Computed values

| formula | space group | case | method | remark | result |
|---|---|---|---|---|---|
| Hf1 Lu2 Mg1 O6 | P2_1/c | - | HSE06 | - | theoretical smallest direct band-gap energy Eg,dir 6.74 eV |
| Al4Si33C36 | P1 | - | r2SCANh | - | theoretical bandgap 3.01 eV |
| Ba4Ag3Si20 | Pm-3n | (221) surface | r²SCAN | - | surface formation energy 0.89 J m-2 |
| (0001) C9 O4 Sc2 Si9 surface | P3m1 | - | band alignment in G0W0 (on r2SCAN's bands) | - | quasiparticle ionisation energy (IE) from G_0W_0 7.29 eV; E_vac − E_CBM (G0W0, most stable face) 5.30 eV |
| Al1 Be1 Cu1 Mg1 S4 | I-4 | - | HSE06 | - | theoretical smallest direct band-gap energy Eg,dir 3.50 eV |
| Hf2 N3 Sc1 | P-3m1 | H_i defect | r²SCAN | - | binding energy for single-H insertion -1.47 eV; ΔV_rel(H_i) 3.6 Å^3; total magnetic moment of the cell with one extra H atom relative to the pristine cell 0.00 μ_B |
| InVO4 | Cmcm | (011) surface | r2SCAN+rVV10 | - | surface formation energy 0.88 J m-2 |
| Ag1 Er1 Sn1 | P6_3mc | - | r²SCAN | 4f moments left out | net magnetization 0.00 μB/atom |